First-principles data

* Fe2Co3Ge (P-3m1, #164), V_Ge^{0} center, calculated in a cell of 36 atoms: PBEsol largest local spin magnetic moment μ_spin 2.794 μB
* ordered In0.6Al0.3Ga0.1P0.4As0.6 (Pm, #6): PBEsol orientationally averaged effective hole mass (harmonic average) 0.096 m0, energy relative to the composition-weighted average of In3Ga2P2As3 and In3Al2P2As3 in their R3m forms -1.897 meV per atom
* RhTeBr (P2_1/m, #11), free-standing 2D crystal, 2L: EV93 valence band maximum below the vacuum level 5.40 eV
* MgGa5 (110) (C2/m, #12), slab thickness = 3.7 Å: BEEF-vdW density of states within about 0.2 eV of the Fermi energy 0.497 states/eV per atom
* Nb2Pd (P4/nmm, #129), Ag_Pd center, site fraction 1/8: PBEsol density of states within about 0.4 eV of the Fermi energy 0.829 states/eV per atom
* CoPt3Cu2 (110) (Pmm2, #25), slab thickness = 4.3 Å: PBEsol net magnetic moment μ 0.46 Bohr magnetons per atom
* Nb2IrCo3 (P63/mmc): r2SCAN (remark: doubtful: a missing or small moment may come from starting with too little spin, or none) density of states within about 0.4 eV of the Fermi energy 1.243 states/eV per atom
* BaSrYTaO6 (I-4, #82): DD-r²SCANH computed energy gap 6.13 eV